First-principles data

With TASK, we obtain for a regular Ge-Ge bond with added H near the interface of nitrided GeO2 on Ge(001) (1.1 Å into the Ge from interface 2) (remark: one site in one model; shallow levels aren't counted; the passivant doesn't stay bonded at the defect; the defect moves or rebonds away from this site; its depth differs with its charge) a stable charge with the Fermi level at the VBM of Ge of 1 e and a stable charge with the Fermi level at the CBM of Ge of -1 e.

With r2SCAN meta-GGA, we obtain for a near-interface Ge vacancy in pseudomorphic Ge on Si(001) (0.7 Å into the Ge from interface 1, at a site bonded to 2 Ge + 2 Si) (remark: one site in one model; shallow levels aren't counted) a stable charge with the Fermi level at the VBM of Ge of -1 e and a stable charge with the Fermi level at the CBM of Ge of -2 e.

With HSE06 hybrid DFT, we obtain for H interstitial near the Al$_{2}$O$_{3}$–Ge(001) interface (1.8 Å into the amorphous Al2O3 from interface 1, the upper (001) face of Ge against Al2O3, bonded to 1 O at charge +1, bonded to 1 O at charge -1) (remark: one site in one model; shallow levels aren't counted; the H stays a proton, with its electrons on the stack's own atoms) a stable charge with the Fermi level at the VBM of Ge of 1 e and a stable charge with the Fermi level at the CBM of Ge of -1 e.

Calculations on a Ge vacancy near the interface of SiO2 on Ge(001) (0.8 Å into the Ge from interface 1, at a site bonded to 2 Ge + 2 O) with r2SCAN meta-GGA (remark: one site in one model; shallow levels aren't counted; includes a wider rearrangement of the stack; the carrier is trapped on other atoms nearby) yield a stable charge with the Fermi level at the VBM of Ge of 0.00 e and a stable charge with the Fermi level at the CBM of Ge of -1 e.